Rb3BaMg2F9 (space group P-3m1)
functional: DFT-r2SCAN
first-neighbor distance r(Mg–F): 1.97 angstrom
first-neighbor distance r(Ba–F): 2.53 angstrom
first-neighbor distance r(Rb–F): 2.86 angstrom

Mg4Cu (space group I4/m)
functional: DFT-r2SCAN
first-neighbor distance r(Mg–Cu): 2.72 angstrom

rhombohedral Rb3Ho3PaS8 (space group R-3m, rhombohedral)
functional: r2SCAN+rVV10
first-neighbor distance r(Ho–S): 2.74 angstrom
first-neighbor distance r(Pa–S): 2.74 angstrom
first-neighbor distance r(Rb–S): 3.32 angstrom

orthorhombic Mn5Pt6Cu (space group Immm, orthorhombic)
functional: DFT-r2SCAN
first-neighbor distance r(Mn–Pt): 2.69 angstrom
first-neighbor distance r(Pt–Cu): 2.70 angstrom

orthorhombic YRuAl4 (space group Pmma, orthorhombic)
functional: DFT-r2SCAN
first-neighbor distance r(Ru–Al): 2.36 angstrom
first-neighbor distance r(Y–Ru): 2.91 angstrom

rhombohedral germanium(II) telluride (space group R-3m, rhombohedral)
functional: r2SCAN+rVV10
first-neighbor distance r(Ge–Te): 2.75 angstrom

trigonal CsTlRhCl6 (space group P312, trigonal)
functional: r2SCAN+rVV10
first-neighbor distance r(Rh–Cl): 2.34 angstrom
first-neighbor distance r(Tl–Cl): 2.86 angstrom
first-neighbor distance r(Cs–Cl): 3.41 angstrom

BaYSi2 (space group Cmcm)
functional: DFT-r2SCAN
shortest Si–Si distance: 2.41 angstrom
first-neighbor distance r(Y–Si): 3.04 angstrom
first-neighbor distance r(Ba–Si): 3.37 angstrom